crystal	case	theory	remark	molecular E_ads, negative for exothermic adsorption [eV]
methylated amorphous SiO2 with 2.8 Si-CH3/nm² and 1.4 OH/nm² (model of SiOCH)	tricarbonyl(1,3-cyclohexadiene)ruthenium adsorbed, 1.45 nm² cell	optB88-vdW//r2SCAN+rVV10	not checked against measurements; one patch of a glass that a learned potential made; the slab may have a lower form	-0.85